gaseous Se(OH)2 (name: dihydroxoselenium) was studied in ωB97M-V//ωB97X-D3(BJ), where its Se 4p contribution to the orbital occupied by the extra electron at the optimized anion geometry equals 68 %, its O 2p contribution to the orbital occupied by the extra electron at the optimized anion geometry equals 29 % and its rms radius of the anion orbital holding the extra electron after geometry relaxation equals 1.7 Å.